Formula; System; Theory; Voronoi atomic spin population ρ [electrons]
4H-silicon carbide; Cl_C-Al_Si associate, 4H polytype, charge -1, spin 1/2, on the hexagonal site of C and the quasi-cubic site of Si, about C1 symmetry, nucleus: Si with 4 C at 1.88 to 1.90 Å and 1 Si at 2.63 Å, 2.63 Å from the atom with the most spin; PBEsol on HSE06 geometries; 0.052